DFT results

Crystal & System & Functional & Shortest Au-Si distance from the solute [Å] & Bader charge of the Au solute [e] & Hirshfeld magnetic moment of the Au solute [μB] & Voronoi volume of the Au solute [Å³] \\
\hline
Au substituting for Si at the Σ5 (210)[001] symmetric tilt grain boundary in diamond-cubic Si & most stable site, charge 0, one solute atom per 0.99 nm² & r2SCAN meta-GGA & 2.38 & -1.19 & 0.17 & 21.7 \\